Calculated properties

initially bare NbN(100), after replacing 7.7 N per nm² by O, 0.78 nm² cell; r²SCAN+rVV10 (remark: a rebuilt layer, which a real surface needn't reach); number of broken back bonds per cell 2
diamond(100)-(2×1), with one H on each dimer atom, after replacing 4.0 H per nm² by Br, 1.01 nm² slab cell; r²SCAN+rVV10; number of broken back bonds per cell 0
initially bare Rh(100), after adsorbing 13.9 I per nm², 1.15 nm² cell; r²SCAN+rVV10 (remark: a rebuilt layer, which a real surface needn't reach; its electronic state is in doubt; r2SCAN+rVV10's magnetism here may be an artefact); number of broken back bonds per cell 16
initially bare Au(100), after adsorbing 0.7 I per nm², 1.34 nm² cell; r²SCAN+rVV10; number of broken back bonds per cell 0
initially bare α-MoO3(010), after replacing 5.4 O per nm² by S, 1.29 nm² slab cell; r²SCAN+rVV10 (remark: the slab may be too thin); number of broken back bonds per cell 0